First-principles data

We ran r²SCAN + spin-orbit coupling on C22H32N4O4 (space group P-1, No. 2) and found that its valence spin splitting is 0.00 meV, its valence spin splitting coefficient α is 0.00 eV Å, its conduction spin splitting is 0.00 meV and its conduction spin splitting coefficient α is 0.00 eV Å.
We ran r2SCAN meta-GGA on MgMnB4 (space group P6/mmm) and found that its electrons per atom (filled shells, Mn 3d) is 5.5, its band centre from the Fermi level (filled shells, Mn 3d) is -3.09 eV, its electrons per atom (filled shells, B 2p) is 2.8 and its band centre from the Fermi level (filled shells, B 2p) is -4.80 eV.